Computed values

| Crystal | Symmetry | Functional | Mean atomic volume [Å3/atom] |
|---|---|---|---|
| YAg3Sc2Te6 | C2/m | r²SCAN+rVV10 | 27 |
| monoclinic HgKICl₂ | P2₁/m, no. 11 | r²SCAN+rVV10 | 34 |